Calculated properties

crystal & space group & method & V/N [Å^3/atom] \\
\hline
VMo2 & I4/mmm & PET-OMat-S (machine-learned potential) & 15 \\
FrHgLiS$_{2}$ & I$\bar{4}$m2 & DFT (PBEsol) & 26 \\